Simulation summary

Calculations on Be2CdZnS4 in P3m1 with r2SCAN yield a direction-averaged hole mass m_h (harmonic mean) of 0.651 m0.
With HSE06, we obtain for CsRb2NaF4 in Imm2 (remark: doubtful) a direction-averaged hole mass m_h (harmonic mean) of 4.162 m0.
Calculations on Cl6CsInKLi in P3m1, no. 156 with PBEsol+D3 yield a direction-averaged hole mass m_h (harmonic mean) of 1.782 m0.
Calculations on As2LiO6Ru in R3, no. 146 with HISS (remark: not the ground state; doubtful) yield a direction-averaged hole mass m_h (harmonic mean) of 5.916 m0 and a max. atomic spin moment m_s of 1.833 μB.
With mBJ, we obtain for HgTl2Cl2 (mercury thallium chloride) in I4/mmm, no. 139 (remark: doubtful) a direction-averaged hole mass m_h (harmonic mean) of 1.047 m0.
With WC, we obtain for Cl4F2Rb2Si in C2/m, no. 12 (remark: doubtful) a direction-averaged hole mass m_h (harmonic mean) of 1.855 m0.
With r2SCAN, we obtain for Sr2AuP in R-3m a direction-averaged hole mass m_h (harmonic mean) of 0.722 m0 and a structural energy difference relative to the Fm-3m form of 0.00 meV per atom.
With PBEsol, we obtain for Lu2N2O3Sc2 in Cm, no. 8 a direction-averaged hole mass m_h (harmonic mean) of 2.522 m0, a G_H of 70.37 GPa, a Hill-averaged Young's modulus of 181.1 GPa, an ω_max(Γ) of the simulation cell of 732.1 cm⁻¹, an enthalpy of mixing ΔH_mix from the C2/m end members Lu4N2O3 and Sc4N2O3 of 12.66 meV per atom and a ν_H of 0.286.
With r2SCAN+D3(BJ), we obtain for Mg2Se4Si in Fd-3m, no. 227 (remark: doubtful) a direction-averaged hole mass m_h (harmonic mean) of 0.347 m0.
With r2SCAN, we obtain for HIRb2Se in P2_1/m, no. 11 a direction-averaged hole mass m_h (harmonic mean) of 1.794 m0.
With MVS, we obtain for AlAsPSc in Cm, no. 8 a direction-averaged hole mass m_h (harmonic mean) of 1.315 m0.
Calculations on Cs2ScCl5 (cesium scandium chloride) in P4/mmm, no. 123 with WC (remark: doubtful) yield a direction-averaged hole mass m_h (harmonic mean) of 1.681 m0.
Calculations on Br2CdClCs in P2_1/m, no. 11 with r2SCAN (remark: doubtful) yield a direction-averaged hole mass m_h (harmonic mean) of 5.131 m0.
Calculations on CsCdP (cesium cadmium phosphide) in P4/nmm, no. 129 with TM yield a direction-averaged hole mass m_h (harmonic mean) of 0.501 m0.
Calculations on BaHN in Pnma, no. 62 with vdW-DF-cx (remark: doubtful) yield a direction-averaged hole mass m_h (harmonic mean) of 0.742 m0.
With r2SCAN+D4, we obtain for RbKAgSb (rubidium potassium silver antimonide) in Ama2, no. 40 a direction-averaged hole mass m_h (harmonic mean) of 1.727 m0.
With WC, we obtain for CaAuO2 (calcium gold oxide) in C2/m, no. 12 a direction-averaged hole mass m_h (harmonic mean) of 0.619 m0.
With PBEsol, we obtain for Co4P4SeS3 in R3 a direction-averaged hole mass m_h (harmonic mean) of 0.450 m0, a G_H of 132.9 GPa, a Hill-averaged Young's modulus of 317.1 GPa, an ω_max(Γ) of the simulation cell of 454.9 cm⁻¹, an enthalpy of mixing ΔH_mix from the P213 end members CoPSe and CoPS of 12.22 meV per atom and a ν_H of 0.193.
With SCAN+rVV10, we obtain for Zr2Ir2BiSb (zirconium iridium bismuth antimonide) in P-4m2, no. 115 a direction-averaged hole mass m_h (harmonic mean) of 0.274 m0.
With r2SCAN, we obtain for AsOsSb in Pmn2_1, no. 31 (remark: doubtful) a direction-averaged hole mass m_h (harmonic mean) of 0.716 m0.
With r2SCAN, we obtain for K2CaCdBiSb in I212121 (remark: doubtful) a direction-averaged hole mass m_h (harmonic mean) of 0.310 m0.
Calculations on half-Heusler AsIrTi with mBJ yield a direction-averaged hole mass m_h (harmonic mean) of 0.459 m0.
Calculations on InAl4N5 (indium aluminum nitride) in R-3m, no. 166 with mTASK yield a direction-averaged hole mass m_h (harmonic mean) of 0.757 m0.
Calculations on AgSbS in C2/m with HSE06 (remark: doubtful: the gap is so narrow that the bands may be inverted) yield a direction-averaged hole mass m_h (harmonic mean) of 0.537 m0.
With PBEsol, we obtain for LiNbO3-type magnesium titanium trioxide in R3c, no. 161 a direction-averaged hole mass m_h (harmonic mean) of 1.851 m0, a G_H of 84.95 GPa, a Hill-averaged Young's modulus of 218.9 GPa, an elastic stiffness coefficient c11 of 320.8 GPa, an elastic stiffness coefficient c12 of 129.9 GPa and an elastic stiffness coefficient c13 of 99.54 GPa.
Calculations on AlS2Sb3Se2Te2 in Cm, no. 8 with TASK yield a direction-averaged hole mass m_h (harmonic mean) of 0.480 m0.
Calculations on CaN6 (calcium nitride) in P2_1/m, no. 11 with SCAN+rVV10 yield a direction-averaged hole mass m_h (harmonic mean) of 3.032 m0.
With r2SCAN+D3(BJ), we obtain for BiF4Se4Y3 in P3m1, no. 156 a direction-averaged hole mass m_h (harmonic mean) of 0.670 m0, an ω_max(Γ) of the simulation cell of 370.6 cm⁻¹ and an enthalpy of mixing ΔH_mix from the P3m1 end members BiSeF and YSeF of -6.877 meV per atom.
With HSE06+D3(BJ), we obtain for Ag2I6Te in R-3, no. 148 (remark: doubtful) a direction-averaged hole mass m_h (harmonic mean) of 0.886 m0.
With AK13, we obtain for S3SeZr2 in C2/m, no. 12 a direction-averaged hole mass m_h (harmonic mean) of 0.470 m0.
With r2SCAN+rVV10, we obtain for Pb2BiNbO6 in R3 a direction-averaged hole mass m_h (harmonic mean) of 0.660 m0.
Calculations on S2Se6Sn2TiZr in Cm, no. 8 with r2SCAN+D3(BJ) yield a direction-averaged hole mass m_h (harmonic mean) of 0.342 m0 and an ω_max(Γ) of the simulation cell of 317.7 cm⁻¹.